Simulation summary

uncovered GaSb (110) crystal face, etch step *GaCl + HCl(g) → *GaCl-Cl + H (on 1 Sb) (HCl splitting its H-Cl bond; once the site has reacted with 1 HCl), 1.58 nm² cell by r²SCAN+rVV10 (remark: its k-points omit Γ, so the gap may be too wide) -> slab HOMO energy vs. vacuum before the reaction step -5.32 eV, slab LUMO energy vs. vacuum before the reaction step -4.00 eV
α-cristobalite SiO2(101) with 4.9 single silanols per nm², reaction O-Al(OiPr)2* + H2O → O-Al(OH)(OiPr)* + iPrOH (co-reactant's ligand exchange; following O-H* + Al(OiPr)3 → O-Al(OiPr)2* + iPrOH; the grafted Al is bonded to one O and one OH of the surface), 1.63 nm² cell by r²SCAN+rVV10 -> slab HOMO energy vs. vacuum before reaction -6.77 eV, energy of the slab's lowest unoccupied state relative to the vacuum level before reaction -1.23 eV, Δμz per cell at the TS relative to the surface before reaction (z along the outward normal) 0.02 e Å
hydroxylated α-Al2O3(0001) surface bearing 15.3 bridging OH per nm², reaction O-H* + WCl6 → O-WCl5* + HCl (first ligand exchange), 1.37 nm² cell by r²SCAN+rVV10 -> slab HOMO energy vs. vacuum before reaction -5.57 eV, energy of the slab's lowest unoccupied state relative to the vacuum level before reaction -0.60 eV
Si0.5Ge0.5(100)-(2×1), with one F on each dimer atom, etch step (*Ge)(*Si)(*SiF)GeF + F2(g) → (*Ge)(*SiF)GeF2 + *SiF (F2 breaking the Ge-Si back bond), at the Ge that starts bonded to F at 1.75, Si at 2.40, Si at 2.47 and Ge at 2.44 Å, whose 2.40 Å bond breaks, 1.22 nm² cell by r²SCAN+rVV10 (remark: its k-points omit Γ, so the gap may be too wide; one random arrangement of the alloy) -> slab HOMO energy vs. vacuum before the reaction step -7.05 eV, slab LUMO energy vs. vacuum before the reaction step -5.64 eV, highest occupied energy level of the slab relative to vacuum after the reaction step and removal of any gaseous product -7.25 eV, lowest unoccupied eigenvalue of the reacted slab, referenced to the vacuum level, with no gas-phase products present -5.70 eV
H-Si(110) surface with each top Si atom singly terminated, etch step Br2(g) → Br (held as an anion, near the surface but with no covalent bond to it) + Br (on a further Si and its neighbour Si), with the surface's Si-Si parted (the first reaction of Br2 near the Si-Si chain bond of (*Si)(*SiH)2SiBr), 1.25 nm² cell by r²SCAN+rVV10 (remark: its k-points omit Γ, so the gap may be too wide) -> slab HOMO energy vs. vacuum before the reaction step -5.47 eV, slab LUMO energy vs. vacuum before the reaction step -3.39 eV
H-Ge(110) surface with each top Ge atom singly terminated, etch step Cl2(g) → Cl (on a further Ge) + Cl (on the site's own Ge and its neighbour Ge), with the surface's Ge-Ge and Ge-Ge (the named bond) parted (the first reaction of Cl2 near the Ge-Ge chain bond of (*Ge)(*GeH)2GeCl), 1.36 nm² cell by r²SCAN+rVV10 (remark: its k-points omit Γ, so the gap may be too wide) -> slab HOMO energy vs. vacuum before the reaction step -5.20 eV, slab LUMO energy vs. vacuum before the reaction step -3.07 eV
clean GaP(110) surface, reaction Zn (adatom) + Ga (top layer) → Zn (top layer) + Ga (adatom) (incorporation of an adatom), 1.25 nm² cell by r²SCAN+rVV10 (remark: its k-points omit Γ, so the gap may be too wide) -> highest occupied level of the slab (with Zn as an adatom, relative to vacuum) -5.40 eV, lowest unoccupied level of the slab (with Zn as an adatom, relative to vacuum) -3.72 eV, highest occupied level of the slab (with Zn in the top layer, and the Ga atom that it displaced as an adatom nearby, relative to vacuum) -5.49 eV, lowest unoccupied level of the slab (with Zn in the top layer, and the Ga atom that it displaced as an adatom nearby, relative to vacuum) -3.69 eV
monolayer h-BN, reaction H2O → OH* + H* (dissociative adsorption), 1.35 nm² cell by r²SCAN+rVV10 -> slab HOMO energy vs. vacuum before reaction -6.42 eV, energy of the slab's lowest unoccupied state relative to the vacuum level before reaction -0.83 eV, Δμz per cell at the TS relative to the surface before reaction (z along the outward normal) 0.05 e Å